DFT results

When the neutral lithium vacancy in ferroelectric LiNbO3 (R3c) (simulation box of 40 atoms) is calculated with r²SCAN, the total spin moment m_s of the cell is 1 Bohr magnetons and the maximum local spin moment is 0.125 Bohr magnetons.
We ran PBEsol+D3(BJ) on the neutral arsenic vacancy (site 3 of 5) in In4AlAs5 (Cm) (simulation box of 30 atoms) (remark: doubtful) and found that its total spin moment m_s of the cell is 0.000 Bohr magnetons and its maximum local spin moment is 0.000 Bohr magnetons.
We ran mBJ on antimony substituting for tellurium (next to 3 Cd and 1 Hg) in CdHgTe2 (R3m) (1 out of 14) (remark: doubtful) and found that its total spin moment m_s of the cell is 0.246 Bohr magnetons and its maximum local spin moment is 0.045 Bohr magnetons.
When neutral gallium on the arsenic site (next to 1 Al and 3 In) in In2GaAlAs4 (R3m) (simulation box of 32 atoms) is calculated with GGA-PBEsol (remark: doubtful), the total spin moment m_s of the cell is 0.172 Bohr magnetons and the maximum local spin moment is 0.022 Bohr magnetons.
We ran rVV10 on phosphorus substituting for oxygen (site 4 of 12) in WMo3O12 (Pm) (4.17% P doping) and found that its total spin moment m_s of the cell is 1 Bohr magnetons and its maximum local spin moment is 0.283 Bohr magnetons.
When the neutral zirconium vacancy (site 2 of 2) in Zr4CrN5 (Immm) (simulation box of 30 atoms) is calculated with HSE, the total spin moment m_s of the cell is 8.702 Bohr magnetons and the maximum local spin moment is 2.699 Bohr magnetons.
We ran GGA-PBE on aluminum substituting for silicon in β-Si3N4 (1 out of 12) (remark: doubtful: the moment doesn't fit the electron count, so bands are partly filled on this k-mesh) and found that its total spin moment m_s of the cell is 0.778 Bohr magnetons and its maximum local spin moment is 0.131 Bohr magnetons.
When the neutral hydrogen vacancy in H2CoO2 (C2/m) (simulation box of 30 atoms) is calculated with r2SCAN+rVV10 (remark: doubtful: the moment doesn't fit the electron count, so bands are partly filled on this k-mesh), the total spin moment m_s of the cell is 0.671 Bohr magnetons and the maximum local spin moment is 2.979 Bohr magnetons.
When Si substituting for Ga (site 1 of 2) in Ga2AlAs3 (P3m1) (1 in 8) is calculated with DFT-LDA (remark: doubtful), the total spin moment m_s of the cell is 0.000 Bohr magnetons and the maximum local spin moment is 0.000 Bohr magnetons.
When carbon substituting for nitrogen in NaH2N (Fddd) (1 out of 8) is calculated with r²SCAN (remark: doubtful: it relaxed to a cell whose proportions differ from the given one's by over 8%), the total spin moment m_s of the cell is 1 Bohr magnetons and the maximum local spin moment is 0.411 Bohr magnetons.
We ran RPBE on iron substituting for germanium (site 1 of 2) in GeSiO4 (Pmmm) (16.7% Fe doping) and found that its total spin moment m_s of the cell is 2 Bohr magnetons and its maximum local spin moment is 1.599 Bohr magnetons.
When the neutral nitrogen self-interstitial in Y2Sc3AlN6 (C2/m) (simulation box of 36 atoms) is calculated with PBE0 (remark: doubtful), the total spin moment m_s of the cell is 1 Bohr magnetons and the maximum local spin moment is 0.206 Bohr magnetons.
When nitrogen substituting for oxygen (site 2 of 2) in Sc2ZnSnO6 (R3) (16.7% N doping) is calculated with GGA-PBEsol, the total spin moment m_s of the cell is 1 Bohr magnetons.
We ran DFT-LDA on the neutral boron vacancy in AlBNP (P3m1) (simulation box of 36 atoms) (remark: doubtful) and found that its total spin moment m_s of the cell is 0.000 Bohr magnetons and its maximum local spin moment is 0.000 Bohr magnetons.
When the neutral phosphorus vacancy in AlPO4 (I-4) (-1% biaxial strain in the (001) plane, 48-atom supercell) is calculated with WC, the total spin moment m_s of the cell is 5 Bohr magnetons and the maximum local spin moment is 0.756 Bohr magnetons.
We ran r²SCAN on strontium substituting for potassium in K2PdCl4 (P4/mmm) (1 out of 8) and found that its total spin moment m_s of the cell is 1 Bohr magnetons and its maximum local spin moment is 0.166 Bohr magnetons.
When Ti substituting for In in CsRbLiInCl6 (F-43m) (1 in 4) is calculated with GGA-PBEsol (remark: doubtful), the total spin moment m_s of the cell is 0.998 Bohr magnetons.
When copper substituting for zinc (site 2 of 2) in 4H-ZnS (+1.6% biaxial strain in the (0001) plane, 1/16 doping) is calculated with GGA-PBEsol (remark: doubtful), the total spin moment m_s of the cell is 0.449 Bohr magnetons and the maximum local spin moment is 0.147 Bohr magnetons.
We ran GGA-PBEsol on Zn substituting for Mn in γ-HMnO2 (P21/c) (25% Zn) (remark: not the ground state; doubtful: the moment doesn't fit the electron count, so bands are partly filled on this k-mesh) and found that its total spin moment m_s of the cell is 9.678 Bohr magnetons and its maximum local spin moment is 3.654 Bohr magnetons.
We ran GGA-PBE on zirconium substituting for lutetium in LuYO3 (P3m1) (+1% biaxial strain in the (0001) plane, 1/6 doping) (remark: doubtful: the moment doesn't fit the electron count, so bands are partly filled on this k-mesh) and found that its total spin moment m_s of the cell is 0.862 Bohr magnetons and its maximum local spin moment is 0.589 Bohr magnetons.
When a neutral O vacancy (5-fold site) in YNiO3 (Pnma) (40-atom cell) is calculated with r²SCAN (remark: doubtful: the moment doesn't fit the electron count, so bands are partly filled on this k-mesh), the total spin moment m_s of the cell is 9.333 Bohr magnetons and the maximum local spin moment is 1.218 Bohr magnetons.
We ran GGA-PBEsol on the neutral nitrogen vacancy (next to 4 Si) in SnSi5N8 (R-3m) (simulation box of 28 atoms) (remark: doubtful: the moment doesn't fit the electron count, so bands are partly filled on this k-mesh) and found that its total spin moment m_s of the cell is 0.614 Bohr magnetons and its maximum local spin moment is 0.110 Bohr magnetons.
When the neutral indium vacancy in wolframite InTaO4 (P2/c) (simulation box of 24 atoms) is calculated with r²SCAN, the total spin moment m_s of the cell is 3 Bohr magnetons and the maximum local spin moment is 0.617 Bohr magnetons.
We ran r²SCAN on aluminum substituting for zinc in ScZnInO4 (R3m) (1 out of 4) (remark: doubtful) and found that its total spin moment m_s of the cell is 0.239 Bohr magnetons and its maximum local spin moment is 0.048 Bohr magnetons.
When nitrogen substituting for oxygen (site 4 of 4) in BaSrTi2O6 (P4mm) (4.17% N doping) is calculated with r²SCAN, the total spin moment m_s of the cell is 1 Bohr magnetons and the maximum local spin moment is 0.467 Bohr magnetons.
We ran GGA-PBEsol on germanium substituting for silicon in Heusler Co2FeSi (25% Ge doping) and found that its total spin moment m_s of the cell is 20.47 Bohr magnetons and its maximum local spin moment is 2.663 Bohr magnetons.
We ran GGA-PBEsol on the neutral yttrium vacancy in Y2Mn2O7 (Fd-3m) (simulation box of 44 atoms) and found that its total spin moment m_s of the cell is 21 Bohr magnetons and its maximum local spin moment is 2.408 Bohr magnetons.
We ran GGA-PBE on Cl substituting for Se (next to 3 Hf) in HfSnSe4 (P-3m1) (1 in 16) (remark: doubtful) and found that its total spin moment m_s of the cell is 0.316 Bohr magnetons and its maximum local spin moment is 0.047 Bohr magnetons.
We ran DFT-LDA on a neutral Si vacancy (4-fold site) in CeIr2Si2 (P4/nmm) (30-atom cell) (remark: doubtful) and found that its total spin moment m_s of the cell is 0.001 Bohr magnetons.
We ran PBE+D4 on the neutral aluminum vacancy (site 1 of 2) in InGaAlN3 (Cm) (simulation box of 24 atoms) and found that its total spin moment m_s of the cell is 2.989 Bohr magnetons and its maximum local spin moment is 0.521 Bohr magnetons.
When Al substituting for Ge in SnGeSiN4 (Imma) (1 in 4) is calculated with r²SCAN (remark: doubtful: the moment doesn't fit the electron count, so bands are partly filled on this k-mesh), the total spin moment m_s of the cell is 0.841 Bohr magnetons and the maximum local spin moment is 0.079 Bohr magnetons.
We ran PBEsol+U on a neutral Li interstitial in BaTiSi3O9 (P-6c2) (28-atom cell) and found that its total spin moment m_s of the cell is 1 Bohr magnetons and its maximum local spin moment is 0.898 Bohr magnetons.